First-principles data

Crystal	Case	Functional	Remark	Result
InGaZnO₄	O recoil, layered, Ga/Zn-ordered structure, axes b < a < c, bonded to 3 In and 1 Zn, 182-atom cell at 0 K, kicked along [-0.74 1 -0.52], 51° from pointing at a bonded neighbour, on a line that passes 0.7 Å from the Ga atom 3.8 Å ahead, one trajectory after a recoil of 17.2 eV	r2SCAN molecular dynamics	may be off, as a trajectory didn't conserve energy well	PKA displacement at t = 3.12 fs 0.45 Å; PKA displacement at t = 3.91 fs 0.55 Å; PKA displacement at t = 5.49 fs 0.77 Å; PKA displacement at t = 8.8 fs 1.19 Å; PKA displacement at t = 12.37 fs 1.60 Å; PKA displacement at t = 18.28 fs 2.20 Å
BN	B recoil, hexagonal BN structure, atom with 3 N neighbours, 192 atoms at 0 K, lattice from r2SCAN+rVV10, recoil direction [-0.46 -0.54 1 -0.4] (46° from a bond), passing 1.0 Å from the N atom 1.0 Å along the path, one run with a 24.8 eV recoil	r2SCAN molecular dynamics	-	PKA displacement at t = 23.2 fs 2.96 Å; PKA displacement at t = 35.21 fs 3.34 Å; PKA displacement at t = 51.33 fs 3.42 Å; PKA displacement at t = 77 fs 3.58 Å; PKA displacement at t = 116.49 fs 3.95 Å; PKA displacement at t = 173.3 fs 3.99 Å
MoS₂	S recoil, 2H phase, CN = 3 (Mo), 150-atom supercell, T = 0 K, r2SCAN+rVV10 lattice parameters, v₀ ∥ [0.8 -1 0.2 -0.14], 60° from a bond axis, miss distance 1.4 Å to the S atom 2.8 Å ahead, single MD trajectory, 13.1 eV PKA	r2SCAN molecular dynamics	-	PKA displacement at t = 39.86 fs 2.64 Å; PKA displacement at t = 58.88 fs 3.49 Å; PKA displacement at t = 89.54 fs 4.10 Å; PKA displacement at t = 132.98 fs 4.46 Å; PKA displacement at t = 198.81 fs 5.80 Å; PKA displacement at t = 294.36 fs 5.32 Å